Simulation summary

Q: What does Boltzmann equation in r²SCAN+rVV10, with Hg's mass set to 112.4 give for Hg2Zn2Te3Se (space group C2, monoclinic) (temperature: 300, mass of: Hg, mass: 112.4)?
A: The κl,avg (300 K, BTE, r2SCAN, mass of one element modified) is 1.29 W/m·K, the largest principal value of the r2SCAN BTE lattice thermal conductivity tensor at 300 K with the mass of one element artificially altered is 1.42 W/m·K, the minimum over directions of the lattice thermal conductivity κl at 300 K from r2SCAN Boltzmann transport with mass substitution on one element is 1.23 W/m·K, the r2SCAN-BTE phonon thermal conductivity anisotropy factor (highest/lowest direction) at 300 K after changing the atomic mass of one element is 1.15, the mean phonon thermal conductivity of the isotopically pure crystal at 300 K from the Boltzmann transport equation in r2SCAN, with the mass of one element altered is 1.30 W/m·K and the mean phonon Γ/ω at 300 K (r2SCAN BTE, atomic mass of one species altered) is 4.52 %.

Q: What does Boltzmann equation in r²SCAN, with Mg's mass set to 6 give for T2-MgAl2C2 (space group P-3m1, trigonal) (temperature: 300, grain: 20, mass of: Mg, mass: 6.0)?
A: The κl,avg (300 K, BTE, r2SCAN, mass of one element modified) is 22.09 W/m·K, the largest principal value of the r2SCAN BTE lattice thermal conductivity tensor at 300 K with the mass of one element artificially altered is 24.70 W/m·K, the minimum over directions of the lattice thermal conductivity κl at 300 K from r2SCAN Boltzmann transport with mass substitution on one element is 16.86 W/m·K, the r2SCAN-BTE phonon thermal conductivity anisotropy factor (highest/lowest direction) at 300 K after changing the atomic mass of one element is 1.46, the mean phonon thermal conductivity of the isotopically pure crystal at 300 K from the Boltzmann transport equation in r2SCAN, with the mass of one element altered is 22.22 W/m·K and the mean phonon Γ/ω at 300 K (r2SCAN BTE, atomic mass of one species altered) is 1.30 %.

Q: What does Boltzmann equation in r²SCAN, with Te's mass set to 32.1 give for sulvanite-type Cu3NbTe4 (temperature: 300, mass of: Te, mass: 32.1)?
A: The κl,avg (300 K, BTE, r2SCAN, mass of one element modified) is 9.45 W/m·K, the largest principal value of the r2SCAN BTE lattice thermal conductivity tensor at 300 K with the mass of one element artificially altered is 9.45 W/m·K, the minimum over directions of the lattice thermal conductivity κl at 300 K from r2SCAN Boltzmann transport with mass substitution on one element is 9.45 W/m·K, the r2SCAN-BTE phonon thermal conductivity anisotropy factor (highest/lowest direction) at 300 K after changing the atomic mass of one element is 1.00, the mean phonon thermal conductivity of the isotopically pure crystal at 300 K from the Boltzmann transport equation in r2SCAN, with the mass of one element altered is 9.64 W/m·K and the mean phonon Γ/ω at 300 K (r2SCAN BTE, atomic mass of one species altered) is 1.80 %.

Task: estimate the Boltzmann equation in r²SCAN+rVV10, with Si's mass set to 72.6 result for Cu2HgSiTe3S (space group Cm, monoclinic) (temperature: 300, mass of: Si, mass: 72.6).
Answer: κl,avg (300 K, BTE, r2SCAN, mass of one element modified) 1.30 W/m·K, largest principal value of the r2SCAN BTE lattice thermal conductivity tensor at 300 K with the mass of one element artificially altered 1.49 W/m·K, minimum over directions of the lattice thermal conductivity κl at 300 K from r2SCAN Boltzmann transport with mass substitution on one element 1.08 W/m·K, r2SCAN-BTE phonon thermal conductivity anisotropy factor (highest/lowest direction) at 300 K after changing the atomic mass of one element 1.38, mean phonon thermal conductivity of the isotopically pure crystal at 300 K from the Boltzmann transport equation in r2SCAN, with the mass of one element altered 1.31 W/m·K and mean phonon Γ/ω at 300 K (r2SCAN BTE, atomic mass of one species altered) 3.41 %

Task: estimate the Boltzmann equation in r²SCAN, with Ga's mass set to 27 result for Y3GaO6 (space group Cmc21, orthorhombic) (temperature: 300, mass of: Ga, mass: 27.0).
Answer: κl,avg (300 K, BTE, r2SCAN, mass of one element modified) 5.71 W/m·K, largest principal value of the r2SCAN BTE lattice thermal conductivity tensor at 300 K with the mass of one element artificially altered 7.09 W/m·K, minimum over directions of the lattice thermal conductivity κl at 300 K from r2SCAN Boltzmann transport with mass substitution on one element 4.48 W/m·K, r2SCAN-BTE phonon thermal conductivity anisotropy factor (highest/lowest direction) at 300 K after changing the atomic mass of one element 1.58, mean phonon thermal conductivity of the isotopically pure crystal at 300 K from the Boltzmann transport equation in r2SCAN, with the mass of one element altered 5.71 W/m·K and mean phonon Γ/ω at 300 K (r2SCAN BTE, atomic mass of one species altered) 1.82 %

Q: What does Boltzmann equation in r²SCAN, with Na's mass set to 137 give for Na6Hf2O7 (space group C2/c, monoclinic) (temperature: 300, mass of: Na, mass: 137.0)?
A: The κl,avg (300 K, BTE, r2SCAN, mass of one element modified) is 2.44 W/m·K, the largest principal value of the r2SCAN BTE lattice thermal conductivity tensor at 300 K with the mass of one element artificially altered is 2.66 W/m·K, the minimum over directions of the lattice thermal conductivity κl at 300 K from r2SCAN Boltzmann transport with mass substitution on one element is 2.16 W/m·K, the r2SCAN-BTE phonon thermal conductivity anisotropy factor (highest/lowest direction) at 300 K after changing the atomic mass of one element is 1.23, the mean phonon thermal conductivity of the isotopically pure crystal at 300 K from the Boltzmann transport equation in r2SCAN, with the mass of one element altered is 2.44 W/m·K and the mean phonon Γ/ω at 300 K (r2SCAN BTE, atomic mass of one species altered) is 2.68 %.

Task: estimate the Boltzmann equation in r²SCAN+rVV10, with Zn's mass set to 112.4 result for Mg2HgZnSe4 (space group I-42m, tetragonal) (temperature: 300, mass of: Zn, mass: 112.4).
Answer: κl,avg (300 K, BTE, r2SCAN, mass of one element modified) 2.30 W/m·K, largest principal value of the r2SCAN BTE lattice thermal conductivity tensor at 300 K with the mass of one element artificially altered 2.58 W/m·K, minimum over directions of the lattice thermal conductivity κl at 300 K from r2SCAN Boltzmann transport with mass substitution on one element 1.75 W/m·K, r2SCAN-BTE phonon thermal conductivity anisotropy factor (highest/lowest direction) at 300 K after changing the atomic mass of one element 1.48, mean phonon thermal conductivity of the isotopically pure crystal at 300 K from the Boltzmann transport equation in r2SCAN, with the mass of one element altered 2.35 W/m·K and mean phonon Γ/ω at 300 K (r2SCAN BTE, atomic mass of one species altered) 2.04 %

Task: estimate the Boltzmann equation in r²SCAN+rVV10, with Cd's mass set to 65.4 result for ilmenite cadmium titanate (temperature: 300, mass of: Cd, mass: 65.4).
Answer: κl,avg (300 K, BTE, r2SCAN, mass of one element modified) 7.71 W/m·K, largest principal value of the r2SCAN BTE lattice thermal conductivity tensor at 300 K with the mass of one element artificially altered 8.28 W/m·K, minimum over directions of the lattice thermal conductivity κl at 300 K from r2SCAN Boltzmann transport with mass substitution on one element 6.59 W/m·K, r2SCAN-BTE phonon thermal conductivity anisotropy factor (highest/lowest direction) at 300 K after changing the atomic mass of one element 1.26, mean phonon thermal conductivity of the isotopically pure crystal at 300 K from the Boltzmann transport equation in r2SCAN, with the mass of one element altered 7.76 W/m·K and mean phonon Γ/ω at 300 K (r2SCAN BTE, atomic mass of one species altered) 2.65 %

Q: What does Boltzmann equation in r²SCAN+rVV10, with Hg's mass set to 65.4 give for Hg2ZnTe3 (space group Imm2, orthorhombic) (temperature: 300, mass of: Hg, mass: 65.4)?
A: The κl,avg (300 K, BTE, r2SCAN, mass of one element modified) is 1.43 W/m·K, the largest principal value of the r2SCAN BTE lattice thermal conductivity tensor at 300 K with the mass of one element artificially altered is 1.51 W/m·K, the minimum over directions of the lattice thermal conductivity κl at 300 K from r2SCAN Boltzmann transport with mass substitution on one element is 1.31 W/m·K, the r2SCAN-BTE phonon thermal conductivity anisotropy factor (highest/lowest direction) at 300 K after changing the atomic mass of one element is 1.16, the mean phonon thermal conductivity of the isotopically pure crystal at 300 K from the Boltzmann transport equation in r2SCAN, with the mass of one element altered is 1.43 W/m·K and the mean phonon Γ/ω at 300 K (r2SCAN BTE, atomic mass of one species altered) is 4.47 %.

Task: estimate the Boltzmann equation in r²SCAN+rVV10, with Cl's mass set to 1 result for Gd2Ni2Cl (space group P-6m2, hexagonal) (temperature: 300, mass of: Cl, mass: 1.0) (remark: without scattering by electrons or spins; metallic, and in good metals electrons carry most of the heat; the lattice part leaves out scattering by electrons, so may be too high).
Answer: κl,avg (300 K, BTE, r2SCAN, mass of one element modified) 3.27 W/m·K, largest principal value of the r2SCAN BTE lattice thermal conductivity tensor at 300 K with the mass of one element artificially altered 3.95 W/m·K, minimum over directions of the lattice thermal conductivity κl at 300 K from r2SCAN Boltzmann transport with mass substitution on one element 1.91 W/m·K, r2SCAN-BTE phonon thermal conductivity anisotropy factor (highest/lowest direction) at 300 K after changing the atomic mass of one element 2.07, mean phonon thermal conductivity of the isotopically pure crystal at 300 K from the Boltzmann transport equation in r2SCAN, with the mass of one element altered 3.30 W/m·K and κph,a (300 K, r2SCAN BTE, modified mass for one atomic species) 3.95 W/m·K

Task: estimate the Boltzmann equation in r²SCAN+rVV10, with Cd's mass set to 24.3 result for ordered CdTe0.75Se0.25 (space group Pmm2, orthorhombic) (temperature: 300, mass of: Cd, mass: 24.3).
Answer: κl,avg (300 K, BTE, r2SCAN, mass of one element modified) 4.92 W/m·K, largest principal value of the r2SCAN BTE lattice thermal conductivity tensor at 300 K with the mass of one element artificially altered 5.36 W/m·K, minimum over directions of the lattice thermal conductivity κl at 300 K from r2SCAN Boltzmann transport with mass substitution on one element 4.49 W/m·K, r2SCAN-BTE phonon thermal conductivity anisotropy factor (highest/lowest direction) at 300 K after changing the atomic mass of one element 1.19, mean phonon thermal conductivity of the isotopically pure crystal at 300 K from the Boltzmann transport equation in r2SCAN, with the mass of one element altered 5.00 W/m·K and mean phonon Γ/ω at 300 K (r2SCAN BTE, atomic mass of one species altered) 2.16 %

Q: What does Boltzmann equation in r²SCAN, with Na's mass set to 54.9 give for brizziite (sodium antimonate) (temperature: 300, mass of: Na, mass: 54.9)?
A: The κl,avg (300 K, BTE, r2SCAN, mass of one element modified) is 7.38 W/m·K, the largest principal value of the r2SCAN BTE lattice thermal conductivity tensor at 300 K with the mass of one element artificially altered is 9.50 W/m·K, the minimum over directions of the lattice thermal conductivity κl at 300 K from r2SCAN Boltzmann transport with mass substitution on one element is 3.14 W/m·K, the r2SCAN-BTE phonon thermal conductivity anisotropy factor (highest/lowest direction) at 300 K after changing the atomic mass of one element is 3.03, the mean phonon thermal conductivity of the isotopically pure crystal at 300 K from the Boltzmann transport equation in r2SCAN, with the mass of one element altered is 7.40 W/m·K and the mean phonon Γ/ω at 300 K (r2SCAN BTE, atomic mass of one species altered) is 1.67 %.

Q: What does Boltzmann equation in r²SCAN, with Al's mass set to 69.7 give for chalcopyrite copper aluminum diselenide (temperature: 300, mass of: Al, mass: 69.7)?
A: The κl,avg (300 K, BTE, r2SCAN, mass of one element modified) is 7.13 W/m·K, the largest principal value of the r2SCAN BTE lattice thermal conductivity tensor at 300 K with the mass of one element artificially altered is 7.69 W/m·K, the minimum over directions of the lattice thermal conductivity κl at 300 K from r2SCAN Boltzmann transport with mass substitution on one element is 6.85 W/m·K, the r2SCAN-BTE phonon thermal conductivity anisotropy factor (highest/lowest direction) at 300 K after changing the atomic mass of one element is 1.12, the mean phonon thermal conductivity of the isotopically pure crystal at 300 K from the Boltzmann transport equation in r2SCAN, with the mass of one element altered is 7.18 W/m·K and the mean phonon Γ/ω at 300 K (r2SCAN BTE, atomic mass of one species altered) is 1.78 %.

Q: What does Boltzmann equation in r²SCAN, with Ga's mass set to 27 give for Ga2SiO5 (space group Pnnm) (temperature: 300, mass of: Ga, mass: 27.0)?
A: The κl,avg (300 K, BTE, r2SCAN, mass of one element modified) is 6.38 W/m·K, the largest principal value of the r2SCAN BTE lattice thermal conductivity tensor at 300 K with the mass of one element artificially altered is 7.45 W/m·K, the minimum over directions of the lattice thermal conductivity κl at 300 K from r2SCAN Boltzmann transport with mass substitution on one element is 4.23 W/m·K, the r2SCAN-BTE phonon thermal conductivity anisotropy factor (highest/lowest direction) at 300 K after changing the atomic mass of one element is 1.76, the mean phonon thermal conductivity of the isotopically pure crystal at 300 K from the Boltzmann transport equation in r2SCAN, with the mass of one element altered is 6.42 W/m·K and the mean phonon Γ/ω at 300 K (r2SCAN BTE, atomic mass of one species altered) is 2.99 %.

Task: estimate the Boltzmann equation in r²SCAN, with Ag's mass set to 63.5 result for kesterite Ag2ZnGeS4 (space group I-4, tetragonal) (temperature: 300, mass of: Ag, mass: 63.5).
Answer: κl,avg (300 K, BTE, r2SCAN, mass of one element modified) 0.98 W/m·K, largest principal value of the r2SCAN BTE lattice thermal conductivity tensor at 300 K with the mass of one element artificially altered 1.02 W/m·K, minimum over directions of the lattice thermal conductivity κl at 300 K from r2SCAN Boltzmann transport with mass substitution on one element 0.90 W/m·K, r2SCAN-BTE phonon thermal conductivity anisotropy factor (highest/lowest direction) at 300 K after changing the atomic mass of one element 1.14, mean phonon thermal conductivity of the isotopically pure crystal at 300 K from the Boltzmann transport equation in r2SCAN, with the mass of one element altered 0.99 W/m·K and mean phonon Γ/ω at 300 K (r2SCAN BTE, atomic mass of one species altered) 5.11 %

Q: What does Boltzmann equation in r²SCAN, with Ag's mass set to 300 give for Ca2LaAgF8 (space group I4/mmm) (temperature: 300, mass of: Ag, mass: 300.0)?
A: The κl,avg (300 K, BTE, r2SCAN, mass of one element modified) is 2.22 W/m·K, the largest principal value of the r2SCAN BTE lattice thermal conductivity tensor at 300 K with the mass of one element artificially altered is 2.24 W/m·K, the minimum over directions of the lattice thermal conductivity κl at 300 K from r2SCAN Boltzmann transport with mass substitution on one element is 2.19 W/m·K, the r2SCAN-BTE phonon thermal conductivity anisotropy factor (highest/lowest direction) at 300 K after changing the atomic mass of one element is 1.03, the mean phonon thermal conductivity of the isotopically pure crystal at 300 K from the Boltzmann transport equation in r2SCAN, with the mass of one element altered is 2.23 W/m·K and the mean phonon Γ/ω at 300 K (r2SCAN BTE, atomic mass of one species altered) is 4.87 %.

Task: estimate the Boltzmann equation in r²SCAN, with Ge's mass set to 118.7 result for BeGeAs2 (space group I-42d) (temperature: 300, mass of: Ge, mass: 118.7).
Answer: κl,avg (300 K, BTE, r2SCAN, mass of one element modified) 36.63 W/m·K, largest principal value of the r2SCAN BTE lattice thermal conductivity tensor at 300 K with the mass of one element artificially altered 37.20 W/m·K, minimum over directions of the lattice thermal conductivity κl at 300 K from r2SCAN Boltzmann transport with mass substitution on one element 35.51 W/m·K, r2SCAN-BTE phonon thermal conductivity anisotropy factor (highest/lowest direction) at 300 K after changing the atomic mass of one element 1.05, mean phonon thermal conductivity of the isotopically pure crystal at 300 K from the Boltzmann transport equation in r2SCAN, with the mass of one element altered 41.62 W/m·K and mean phonon Γ/ω at 300 K (r2SCAN BTE, atomic mass of one species altered) 0.21 %

Q: What does Boltzmann equation in r²SCAN, with Zn's mass set to 16 give for K2Zn3SiAs4 (space group C222) (temperature: 300, grain: 50, mass of: Zn, mass: 16.0)?
A: The κl,avg (300 K, BTE, r2SCAN, mass of one element modified) is 1.88 W/m·K, the largest principal value of the r2SCAN BTE lattice thermal conductivity tensor at 300 K with the mass of one element artificially altered is 2.44 W/m·K, the minimum over directions of the lattice thermal conductivity κl at 300 K from r2SCAN Boltzmann transport with mass substitution on one element is 0.77 W/m·K, the r2SCAN-BTE phonon thermal conductivity anisotropy factor (highest/lowest direction) at 300 K after changing the atomic mass of one element is 3.14, the mean phonon thermal conductivity of the isotopically pure crystal at 300 K from the Boltzmann transport equation in r2SCAN, with the mass of one element altered is 1.89 W/m·K and the mean phonon Γ/ω at 300 K (r2SCAN BTE, atomic mass of one species altered) is 3.41 %.

Q: What does Boltzmann equation in r²SCAN, with Sr's mass set to 137.3 give for Sr2Hf7O16 (space group R-3, rhombohedral) (temperature: 300, mass of: Sr, mass: 137.3)?
A: The κl,avg (300 K, BTE, r2SCAN, mass of one element modified) is 5.89 W/m·K, the largest principal value of the r2SCAN BTE lattice thermal conductivity tensor at 300 K with the mass of one element artificially altered is 6.73 W/m·K, the minimum over directions of the lattice thermal conductivity κl at 300 K from r2SCAN Boltzmann transport with mass substitution on one element is 5.47 W/m·K, the r2SCAN-BTE phonon thermal conductivity anisotropy factor (highest/lowest direction) at 300 K after changing the atomic mass of one element is 1.23, the mean phonon thermal conductivity of the isotopically pure crystal at 300 K from the Boltzmann transport equation in r2SCAN, with the mass of one element altered is 5.90 W/m·K and the mean phonon Γ/ω at 300 K (r2SCAN BTE, atomic mass of one species altered) is 2.38 %.

Task: estimate the Boltzmann equation in r²SCAN, with Mg's mass set to 9 result for MgCdSn2As4 (space group I-4, tetragonal) (temperature: 300, mass of: Mg, mass: 9.0).
Answer: κl,avg (300 K, BTE, r2SCAN, mass of one element modified) 8.57 W/m·K, largest principal value of the r2SCAN BTE lattice thermal conductivity tensor at 300 K with the mass of one element artificially altered 8.68 W/m·K, minimum over directions of the lattice thermal conductivity κl at 300 K from r2SCAN Boltzmann transport with mass substitution on one element 8.35 W/m·K, r2SCAN-BTE phonon thermal conductivity anisotropy factor (highest/lowest direction) at 300 K after changing the atomic mass of one element 1.04, mean phonon thermal conductivity of the isotopically pure crystal at 300 K from the Boltzmann transport equation in r2SCAN, with the mass of one element altered 8.73 W/m·K and mean phonon Γ/ω at 300 K (r2SCAN BTE, atomic mass of one species altered) 0.78 %

Task: estimate the Boltzmann equation in r²SCAN, with Hg's mass set to 24.3 result for Hg2Ge2AsP3 (space group C2, monoclinic) (temperature: 300, mass of: Hg, mass: 24.3) (remark: without scattering by electrons).
Answer: κl,avg (300 K, BTE, r2SCAN, mass of one element modified) 6.71 W/m·K, largest principal value of the r2SCAN BTE lattice thermal conductivity tensor at 300 K with the mass of one element artificially altered 7.01 W/m·K, minimum over directions of the lattice thermal conductivity κl at 300 K from r2SCAN Boltzmann transport with mass substitution on one element 6.41 W/m·K, r2SCAN-BTE phonon thermal conductivity anisotropy factor (highest/lowest direction) at 300 K after changing the atomic mass of one element 1.09, mean phonon thermal conductivity of the isotopically pure crystal at 300 K from the Boltzmann transport equation in r2SCAN, with the mass of one element altered 6.76 W/m·K and κph,a (300 K, r2SCAN BTE, modified mass for one atomic species) 6.74 W/m·K

Q: What does Boltzmann equation in r²SCAN+rVV10, with Si's mass set to 121.8 give for PtSiSb (space group Pbca, orthorhombic) (temperature: 300, mass of: Si, mass: 121.8)?
A: The κl,avg (300 K, BTE, r2SCAN, mass of one element modified) is 11.33 W/m·K, the largest principal value of the r2SCAN BTE lattice thermal conductivity tensor at 300 K with the mass of one element artificially altered is 13.66 W/m·K, the minimum over directions of the lattice thermal conductivity κl at 300 K from r2SCAN Boltzmann transport with mass substitution on one element is 9.22 W/m·K, the r2SCAN-BTE phonon thermal conductivity anisotropy factor (highest/lowest direction) at 300 K after changing the atomic mass of one element is 1.48, the mean phonon thermal conductivity of the isotopically pure crystal at 300 K from the Boltzmann transport equation in r2SCAN, with the mass of one element altered is 11.47 W/m·K and the mean phonon Γ/ω at 300 K (r2SCAN BTE, atomic mass of one species altered) is 0.33 %.

Task: estimate the Boltzmann equation in r²SCAN, with Al's mass set to 127.6 result for In3AlO6 (space group R-3) (temperature: 300, mass of: Al, mass: 127.6).
Answer: κl,avg (300 K, BTE, r2SCAN, mass of one element modified) 12.01 W/m·K, largest principal value of the r2SCAN BTE lattice thermal conductivity tensor at 300 K with the mass of one element artificially altered 12.61 W/m·K, minimum over directions of the lattice thermal conductivity κl at 300 K from r2SCAN Boltzmann transport with mass substitution on one element 10.80 W/m·K, r2SCAN-BTE phonon thermal conductivity anisotropy factor (highest/lowest direction) at 300 K after changing the atomic mass of one element 1.17, mean phonon thermal conductivity of the isotopically pure crystal at 300 K from the Boltzmann transport equation in r2SCAN, with the mass of one element altered 12.01 W/m·K and mean phonon Γ/ω at 300 K (r2SCAN BTE, atomic mass of one species altered) 1.86 %

Task: estimate the Boltzmann equation in r²SCAN, with Mg's mass set to 65.4 result for MgZnTeSe (space group R3m, rhombohedral) (temperature: 300, mass of: Mg, mass: 65.4).
Answer: κl,avg (300 K, BTE, r2SCAN, mass of one element modified) 11.91 W/m·K, largest principal value of the r2SCAN BTE lattice thermal conductivity tensor at 300 K with the mass of one element artificially altered 13.05 W/m·K, minimum over directions of the lattice thermal conductivity κl at 300 K from r2SCAN Boltzmann transport with mass substitution on one element 9.63 W/m·K, r2SCAN-BTE phonon thermal conductivity anisotropy factor (highest/lowest direction) at 300 K after changing the atomic mass of one element 1.36, mean phonon thermal conductivity of the isotopically pure crystal at 300 K from the Boltzmann transport equation in r2SCAN, with the mass of one element altered 12.45 W/m·K and mean phonon Γ/ω at 300 K (r2SCAN BTE, atomic mass of one species altered) 0.89 %